Calculated properties

Q: What does DFT-r2SCAN give for an O atom (of a hydroxyl; neighbours Ga at 1.94 Å (which has 4 O), Zn at 2.08 Å (4 O), Zn at 2.11 Å (4 O); H at 0.986 Å; 0.99 Å from the defect) at interstitial H (charge +1; as a hydroxyl; nearest metals Zn at 2.5 Å, Ga at 2.5 Å, Zn at 2.5 Å, Ga at 2.7 Å and Zn at 3.0 Å) in a-InGaZnO4 (low density, 5.53 g/cc) (remark: not checked against measurements; a learned potential made the glass; without the cell's charged background, about 0.2 eV higher per unit of positive charge; with the core hole its sign may differ)?
A: The O 1s BE shift (initial state only) vs. mean O BE of the defect-free film is 1.89 eV and the initial-state O 1s core-level binding energy shift relative to the same atom in the defect-free structure is 2.06 eV.